First-principles data

At the r²SCAN + T-matrix and Boltzmann transport level, the Ba_Zn defect in zincite (ZnO) (defect charge q = 0, n_def = 1 × 10^20 cm^-3, orientation-averaged) (remark: this method missed its lab check; may not be converged in the phonon mesh) shows a κ_lat at 300 K with the defects modeled as pure mass disorder of 37.2 W m⁻¹ K⁻¹ and a κ_lat at 300 K with the defect modeled as a pure force-constant perturbation of 28.1 W m⁻¹ K⁻¹. According to HSE06 (partly with r²SCAN force constants) + T-matrix and Boltzmann transport, the H_O defect in monoclinic ZrO₂ (P2₁/c) (O_3c site, defect charge -1, scattering by carriers omitted, directional average) (remark: the same calculation in r2SCAN missed its lab check on dopants that give free carriers; the defect's scattering is probably a little low; the change in the bonds probably reaches beyond the atoms calculated; the host's anharmonic force constants fit less well than usual) has a phonon thermal conductivity at 300 K and a defect density of 1 × 10¹⁷ cm⁻³ of 10.6 W m⁻¹ K⁻¹, a kL (300 K, defect conc. 1e18 cm⁻³) of 10.6 W m⁻¹ K⁻¹, a lattice heat conductivity for 1 × 10¹⁹ defects per cubic centimeter at 300 K of 10.4 W m⁻¹ K⁻¹, a phonon thermal conductivity at 300 K and a defect density of 1 × 10²⁰ cm⁻³ of 9.12 W m⁻¹ K⁻¹ and a kL (300 K, defect conc. 1e21 cm⁻³) of 5.46 W m⁻¹ K⁻¹.